* polar orthorhombic (space group No. 29) Hf0.5Zr0.5O2 co-substituted with Al (6.25% of cation sites) and Ce (3.12% of cation sites) plus compensating O-site vacancies (1.56% of O sites), unstressed, disorder represented by a single Zr15Hf14Al2CeO63 quasirandom cell: PBEsol (remark: not checked against measurements) B_H 198 GPa, polycrystalline shear modulus in the Hill approximation 91 GPa
* O vacancy with 2 H added, near the interface between amorphous SiO2 and the amorphous InGaZnO4 beneath it (model 2), at a depth of 2.3 Å in amorphous InGaZnO4 from interface 1: HISS (remark: one site in one model; not checked against measurements) E_b relative to 2 free H atoms (positive if bound), at fixed charge q = +1 5.38 eV
* Y-doped wurtzite GaN with Y on 8.33% of cation sites, (0001) film, 0% epitaxial strain, one Ga44Y4N48 SQS supercell: r2SCAN (remark: the same calculation in r2SCAN+rVV10 missed its lab check) ordinary component of the high-frequency dielectric tensor, E ⊥ c 5.58, ε_∞ parallel to c 5.72
* Al(NMe2)3 adsorbed on amorphous SiO2 with 4.1 OH per nm², coverage 0.69 per nm², intact: rev-vdW-DF2//r2SCAN+rVV10 (remark: the same calculation in r2SCAN+rVV10 missed its lab check; one small patch, and a learned potential made the glass; counts from the monomer, though the vapour can be largely dimers; the surface is metastable, as it has a lower form; at best metastable, as a reacted form is lower in r2SCAN+rVV10) E_ads (negative for stable adsorption) -1.29 eV